Simulation summary

1. BaSrGe2O6 in P4/mmm: PBEsol (remark: doubtful) average DOS within approximately ±0.4 eV of the Fermi level 0.029 states/eV per atom
2. GaAlNAs in P3m1, Ga_Al^0 (next to 4 N), supercell of 32 atoms: SCAN average DOS within approximately ±0.4 eV of the Fermi level 0.084 states/eV per atom